Q: What does r2SCAN+rVV10 give for Ca-substituted Pbca Hf₀.₂₅Zr₀.₇₅O₂ (antipolar orthorhombic), Ca/(all cations) = 3.12%, compensating O vacancy site fraction = 1.56% (stress-free, one quasi-random Zr24Hf7CaO63 cell)?
A: The effective coordination number (ECN) of Ca is 6.0, the mean bond distance of Ca to its bonded neighbours is 2.304 Å, the effective coordination number (ECN) of Zr is 6.7, the mean bond distance of Zr to its bonded neighbours is 2.144 Å, the effective coordination number (ECN) of Hf is 6.9 and the mean bond distance of Hf to its bonded neighbours is 2.136 Å.

Q: What does r2SCAN+rVV10 give for Pca2₁ Hf₀.₅Zr₀.₅O₂ with 6.25% Ca on cation sites, compensated by vacancies on 3.12% of O sites (clamped to the polar phase's (111) plane at 0% biaxial strain, in its own lowest orientation, one quasi-random Hf15Zr15Ca2O62 cell)?
A: The effective coordination number (ECN) of Ca is 5.9, the mean bond distance of Ca to its bonded neighbours is 2.309 Å, the effective coordination number (ECN) of Hf is 6.6, the mean bond distance of Hf to its bonded neighbours is 2.125 Å, the effective coordination number (ECN) of Zr is 6.5 and the mean bond distance of Zr to its bonded neighbours is 2.139 Å.

Q: What does r2SCAN+rVV10 give for monoclinic (P21/c) Hf0.5Zr0.5O2 with Ca on 6.25% of the cation sites and Ta on 12.5% of the cation sites (stress-free, one quasi-random Hf13Zr13Ta4Ca2O64 cell)?
A: The effective coordination number (ECN) of Ca is 6.8, the mean bond distance of Ca to its bonded neighbours is 2.289 Å, the effective coordination number (ECN) of O is 3.3 and the mean bond distance of O to its bonded neighbours is 2.123 Å.

Task: estimate the r2SCAN+rVV10 result for tetragonal (P42/nmc) HfO₂ co-doped with 3.12 at.% Ca and 3.12 at.% W (cation basis) (stress-free, one quasi-random Hf30CaWO64 cell) (remark: the tetragonal cell is distorted, and is tetragonal only on average).
Answer: effective coordination number (ECN) of Ca 7.6, mean bond distance of Ca to its bonded neighbours 2.338 Å, effective coordination number (ECN) of Hf 6.6, mean bond distance of Hf to its bonded neighbours 2.135 Å, effective coordination number (ECN) of W 4.4 and mean bond distance of W to its bonded neighbours 1.849 Å